Computed values

| formula | symmetry | system | functional | remark | result |
|---|---|---|---|---|---|
| MgGa₂SnAs₄ | I4̄2m | - | GGA-PBEsol | - | elastic Debye temperature 278.8 K |
| GaAl₅P₆ | C222 | - | r²SCAN | - | lattice constant a 5.475 Å; lattice constant b 16.42 Å; lattice constant c 5.475 Å; density 2.634 g/cm³; mean distance to the nearest neighbour 2.370 Å |
| K6OTe2 | Fm-3m | - | SevenNet-l3i5 (machine-learned potential) | - | shear modulus (Hill average) 7.83 GPa; Young's modulus (Hill average) 19.74 GPa; elastic constant C11 24.42 GPa; elastic constant C12 8.42 GPa; elastic constant C44 7.72 GPa; Poisson's ratio (Hill average) 0.261 |
| Mg₂V₂IBr₇ | Cm | - | rVV10 | not the ground state | Poisson's ratio (Hill average) 0.278 |
| AgGeSeS₂ | C2/m | (001) plane strained biaxially by +1.5% | v2-sregTM | - | density of states within about 0.2 eV of the Fermi level 0.618 states/eV per atom |
| FePt3B2 | Fmm2 | on the lattice of FeNi3B2 | AM05 | - | density of states within about 0.2 eV of the Fermi level 0.496 states/eV per atom; spin polarisation near the Fermi level 12.62 %; largest spin moment on one atom 0.333 μB |
| Ba2ZnAgN | P4/mmm | - | WC | - | density of states within about 0.2 eV of the Fermi level 0.569 states/eV per atom |
| PbSc₂RuO₆ | R3 | (0001) plane strained biaxially by +2% | LDA | - | net magnetic moment 0.20 μB/atom |
| MgRuAgSi | F4̄3m | - | SevenNet-0 (machine-learned potential) | without LO-TO splitting | highest zone-center phonon frequency 282 cm-1 |
| MgYPdAg | F4̄3m | - | WC | - | density of states within about 0.2 eV of the Fermi level 0.637 states/eV per atom; mean Fermi velocity 6.116 10⁵ m/s |
| Y₄AgCd | P4/mmm | - | LDA | - | formation energy -0.21 eV/atom |
| TaWMo₄ | Cmmm | (010) in-plane biaxial strain of -3%, no out-of-plane cell relaxation | GGA-PBEsol | without LO-TO splitting | highest zone-center phonon frequency 305 cm-1 |
| La2Ag3NiAl2 | P3m1 | - | OFR2 | - | density of states within about 0.2 eV of the Fermi level 0.767 states/eV per atom |
| ZrIr₂Zn | P4/mmm | - | MACE-MPA-0 (machine-learned potential) | - | volume 15.7 Å³/atom |
| Au₃Zn₂ | I4/mmm | - | LDA | doubtful: it includes the strain energy of another functional's geometry | formation energy -0.17 eV/atom |
| MgSnSbBi | R3m | - | r²SCAN | - | density 5.452 g/cm³; mean distance to the nearest neighbour 2.830 Å; lattice constant a 4.704 Å; lattice constant c 22.60 Å; mean distance from the Mg site to its 4 nearest neighbours 2.812 Å |